compound & system & functional & remark & closest bonding distance of adsorbate O to surface Ti [Å] \\
\hline
HCOOH on TiN(111) capped by 1 ML O in the N lattice sites of the next layer & 1.08 intact molecules per nm² & vdW-DF2 & an idealized termination; at best metastable, as a reacted form is lower in r2SCAN+rVV10; a bond of the surface opens & 2.06 \\